## amorphous SiO2 with a methylated surface, used as a model of SiOCH, having 2.8 Si-CH3 and 1.4 OH per square nanometer, RuO4 adsorbed on a full inhibitor layer of 1,3-dimethylimidazol-2-ylidene (bound by IMe + H* → C5H9N2*; 0.7 per nm²), 1.45 nm² cell
r2SCAN+rVV10 results
remark: not checked against measurements; one patch of a glass that a learned potential made; the slab may have a lower form
energy of molecular adsorption, with negative values meaning bound: -0.49 eV

## W(NtBu)2(NMe2)2 adsorbed on hydroxylated monoclinic HfO2(-111), with 2.3 terminal OH, 2.3 bridging OH and 2.3 H2O per nm², coverage 0.57 per nm², intact
RPBE-D3//r2SCAN+rVV10 results
remark: not checked against measurements
energy of adsorption, negative when adsorption is favorable: -1.08 eV

## a-Al2O3-coated a-InGaZnO4, O atom (bonded to 3 Al at 1.77 to 2.00 Å; 2.2 Å from the defect's centre; 5.4 Å into the amorphous Al2O3 from the interface) at an O vacancy (charge +2; 5.1 Å into the amorphous Al2O3 from the interface) in a stack
DFT-HSE06 results
remark: one small model of the interface; includes a wider rearrangement of the stack
oxygen partial atomic charge (IAO scheme, ground state): -0.87 e

## Ru(acac)2(CO)2 adsorbed on Ru(0001) precovered with 5.0 H per nm², 1.59 nm² cell, acac: acetylacetonate
rev-vdW-DF2 results
remark: the search may have missed a lower arrangement of the layer
net QTAIM charge on the adsorbate: -0.89 e
change in surface work function after adsorption: -1.21 eV
ω_max of the adsorbate (harmonic): 3114 cm-1

## C40 TaSi2 (P6222), r2SCAN structure
r2SCAN + Boltzmann transport with a constant mean free path results
remark: this method missed its lab check; the mean Hall coefficient's sign depends on the scattering that is assumed
295 K ordinary Hall coeff. (low field, B along a, − for electrons, + for holes): 1.21 ×10⁻¹⁰ m³/C
weak-field ordinary Hall constant at 295 K for a c-axis field (positive if hole-like): 5.07 ×10⁻¹⁰ m³/C
direction-averaged initial slope dρ_H/dB of the ordinary Hall resistivity at 295 K (negative if electron-like): 2.50 ×10⁻¹⁰ m³/C

## gas-phase abstraction reaction of H atoms with Pt(CH3)2(CO)2 to give Pt(CH2)(CH3)(CO)2 and H2
ωB97M-V//ωB97X-D3(BJ) results
remark: this method missed its lab check on activation energies
activation enthalpy ΔH‡ at 298 K for the doublet pathway from isolated reactants: 29.0 kJ mol⁻¹

## gas-phase reaction SnMe3(NHiPr) → SnMe3(NH2) + propene
PBE0-D3(BJ) results
remark: not checked against measurements
molar enthalpy of reaction, Δ_rH_m, at 298 K: 74.3 kJ mol⁻¹
reaction entropy at a temperature of 298 K and a pressure of 1 bar: 184 J/(mol K)

## Si (silicon), selenium-vacancy complex, charge +1, spin 1/2, about Cs symmetry, nucleus: Si with 3 Si at 2.34 Å, with the most spin
r2SCAN on HSE06 geometries results
Voronoi spin population of the atom: 0.523 electrons

## Al(C2H5)3Cl(a) → Al(C2H5)2Cl(a) + C2H5(a), NiAl(110), Al/Ni termination
rev-vdW-DF2 results
remark: this method puts whole depositions too far uphill
reaction energy relative to isolated adsorbed species, without coadsorbate interactions: -0.44 eV

## gaseous HfF4(py), name: tetrafluoro(pyridine)hafnium
binary-encounter-Bethe (BEB) theory on Hartree-Fock orbitals with an ωB97M-V threshold results
remark: not checked against measurements; Hartree-Fock's electronic state may differ from DFT's
maximum total electron-impact ionization cross section: 17.2 Å²
peak position of the electron-impact ionization cross section: 98 eV

## wurtzite AlN (P63mc), interstitial N, charge +2, spin 1/2, about C1 symmetry, nucleus: N with 4 Al at 1.82 to 1.91 Å, 3.64 Å from the atom with the most spin
DFT-HSE06 results
¹⁴N HFC principal value Aii (lowest in magnitude): 3.52 MHz
principal component of A(¹⁴N) with the second-largest magnitude: 3.55 MHz
largest-magnitude principal value of the ¹⁴N hyperfine tensor: 8.11 MHz
part of the ¹⁴N hyperfine constant a_iso due to core-electron spin polarization: -1.36 MHz

## the aqueous cleavage of the Si-O bond of Si(OH)F2-OSiH3 (a cluster model of SiO2) by HF with H3PO4, 3 further explicit waters, etchant at 1 mol/L, its parts already together, associative path
ωB97M-V/SMD//B3LYP-D4 results
remark: this method missed its lab check; in ωB97M-V/SMD it lies below a neighboring minimum, so is no barrier from that side
G(TS2) − G(separated reactants) for H transfer at 25 °C: 41.6 kJ mol⁻¹
Gibbs free energy change from the isolated reactants to transition state 3 (silicon–oxygen bond scission) at 25 °C: 34.7 kJ mol⁻¹

## CHF3 adsorbed on hydroxylated wurtzite ZnO(10-10), with 3.0 terminal OH, 3.0 bridging OH and 3.0 H2O per nm², coverage 0.75 per nm², intact
rev-vdW-DF2//r2SCAN+rVV10 results
remark: not checked against measurements
energy of adsorption, negative when adsorption is favorable: -0.25 eV

## CH3CH2C* → CH3CHC* + H* on the Si-terminated C54-TiSi2(111) surface
RPBE//rev-vdW-DF2 results
remark: not checked against measurements
reaction energy relative to isolated adsorbed species, without coadsorbate interactions: 0.20 eV

## *MoNI + *H → *MoN + *HI over Mo/N-terminated β-phase Mo2N(001)
harmonic transition-state theory on RPBE//rev-vdW-DF2 results
remark: only an estimate, as no saddle converged
log10 of the forward reaction rate per site in s⁻¹ at unit coverages and 200 °C: -16.6
log10 of the forward reaction rate per site in s⁻¹ at unit coverages and 300 °C: -11.4
log10 of the forward reaction rate per site in s⁻¹ at unit coverages and 400 °C: -7.8
log10 of the site-normalized backward rate constant in s⁻¹ at unit coverages, 300 °C: 11.2

## O-site N dopant in amorphous InGaZnO (In/Ga/Zn = 5/1/3), at an O site originally bonded to Zn at 1.99 Å, In at 2.05 Å, In at 2.09 Å
HISS results
remark: a learned potential made the glass; not checked against measurements, and a related check on crystals missed; one site in one model
(-/+) CTL below the CBM: 0.95 eV
(-/+) CTL above the VBM: 2.10 eV

## Si2H6/HfSi(210) adsorption system (Si-terminated surface, crystal axes chosen so that b < c < a)
r2SCAN+rVV10//rev-vdW-DF2 results
remark: the same calculation in rev-vdW-DF2 missed its lab check on binding energies
Gibbs adsorption energy within the harmonic approximation at 200 °C and 10 Pa: -0.48 eV
Gibbs adsorption energy within the harmonic approximation at 300 °C and 10 Pa: -0.21 eV
Gibbs adsorption energy within the harmonic approximation at 400 °C and 10 Pa: 0.06 eV

## RuAl (Pm-3m), in uniaxial strain normal to (110), lateral lattice held
DFT-PBEsol results
remark: not checked against measurements; in r2SCAN an instability sets in before the peak
theoretical strength in uniaxial strain, taken at the first true-stress peak: 38.3 GPa
engineering strain at the peak of the tensile stress–strain curve: 27 %

## gas-phase dissociation AlMe(AsH3)⁺ → AlMe + AsH3⁺
ωB97M-V//ωB97X-D3(BJ) results
remark: not checked against measurements
ΔE_diss(0 K): 2.94 eV

## CH3C(O)CHC(O)O/Cu(111)
optB88-vdW//rev-vdW-DF2 results
remark: the same calculation in rev-vdW-DF2 missed its lab check
E_f [CH4(g)/H2O(g)/H2(g) reference]: 4.90 eV

## antipolar Pbca-HfO2 with 1.56% O-site vacancies that are not charge-compensated, clamped to the polar phase's (001) plane at -2% biaxial strain, in its own lowest orientation, Hf32O63 cell
DFT-r2SCAN results
remark: not checked against measurements
theoretical band gap (counting any defect levels): 2.06 eV

## 3C-SiC (F-43m) with Al on 1.56% of the C sites (7.6×10²⁰ cm⁻³), periodic array of neutral dopants, at the undoped r2SCAN lattice, no spin-orbit coupling
LAK on r2SCAN geometries results
remark: not checked against measurements
doping-induced valence band edge shift (aligned at the host cores): -0.112 eV
fraction of spectral weight preserved at the valence band edge: 85 %
Al-projected weight of the valence-band edge: 0.5 %
Ev(minority spin) − Ev(majority spin): 0.011 eV
ΔEC on doping (host-core aligned): -0.007 eV
band-unfolding weight of the CBM state: 98 %

## amorphous InGaZnO_x (In/Ga/Zn molar ratio 3/1/2), O atom (bonded to 1 In, 1 Ga and 1 Zn at 1.87 to 2.09 Å), defect-free, quenched sample 1
HSE06 on r2SCAN geometries results
remark: such values missed their lab check; a learned potential made the glass
C_Q (e²qQ/h) of ¹⁷O: 6.46 MHz

## amorphous SiN:H network in which H makes up 20% of the atoms (Si44N62H26 cell), reaction Si-H + HBr → Si-Br + H2 of one molecule with one Si-H bond, at one 1.48 Å bond picked for a low transition state, with the attacked Si bonded to H at 1.48, N at 1.74, N at 1.75 and N at 1.78 Å, and the leaving H to 1 Si
rev-vdW-DF2 on r2SCAN+rVV10 geometries results
remark: barely checked against measurements; the glass is a bond-switching model; probably about 0.2 eV too low, to judge by coupled cluster on molecules
transition-state energy relative to the gas-phase molecule and pristine glass: 0.74 eV
transition-state energy above the molecule's lowest state beside the bond: 1.48 eV